- GaN, Al-for-Ga substitution next to a Ga vacancy defect, charge -2, spin 1/2, about C1 symmetry, nucleus: Ga with 4 N at 1.92 to 1.96 Å, 1.92 Å from the atom with the most spin: DD-PBE0 on HSE06 geometries quadrupole coupling eQVzz/h of ⁶⁹Ga 14.2 MHz, net spin on the atom (in its Voronoi cell) -0.004 electrons
- β-Ga2O3 in C2/m, No. 12, N-for-O substitution next to a H interstitial, charge +1, spin 1/2, on the O site with 3 Ga at a mean 1.87 Å, about C1 symmetry, nucleus: Ga with 3 O at 1.83 to 1.87 Å and 1 N at 1.89 Å, 1.89 Å from the atom with the most spin: r2SCAN on HSE06 geometries (remark: this charge is never the stable one) quadrupole coupling eQVzz/h of ⁶⁹Ga 15.1 MHz, net spin on the atom (in its Voronoi cell) -0.003 electrons
- monoclinic InGaZnO4 in P2/m, No. 10, Sb-for-Ga substitution, Ga and Zn ordered in rows, charge +1, spin 1/2, about Cs symmetry, nucleus: Ga with 5 O at 1.85 to 2.24 Å, 3.43 Å from the atom with the most spin, mean of 2 alike: PBEsol on HSE06 geometries (remark: this charge is never the stable one; the sign means little, as η is near 1) quadrupole coupling eQVzz/h of ⁶⁹Ga -14.0 MHz